DFT results

According to a search for surface states (r2SCAN), Mg2CaAsP in P3m1 has a calculated combined extension of occupied and unoccupied surface states into the gap of 0.00 eV, a calculated band gap narrowing due to occupied surface states of 0.00 eV and a calculated intrusion of empty surface bands into the bulk gap of 0.00 eV.
At the a search for surface states (r2SCAN) level, Al2Ge3O9 in P321 (remark: may differ on a face or cut of like energy) shows a calculated combined extension of occupied and unoccupied surface states into the gap of 2.18 eV, a calculated band gap narrowing due to occupied surface states of 2.18 eV and a calculated intrusion of empty surface bands into the bulk gap of 0.00 eV.
According to a search for surface states (r2SCAN), Al4InZnAs5Te in Pmc21 has a calculated combined extension of occupied and unoccupied surface states into the gap of 0.02 eV, a calculated band gap narrowing due to occupied surface states of 0.00 eV and a calculated intrusion of empty surface bands into the bulk gap of 0.02 eV.
At the a search for surface states (r2SCAN+rVV10) level, InYS2 in R-3m shows a calculated combined extension of occupied and unoccupied surface states into the gap of 0.00 eV, a calculated band gap narrowing due to occupied surface states of 0.00 eV and a calculated intrusion of empty surface bands into the bulk gap of 0.00 eV.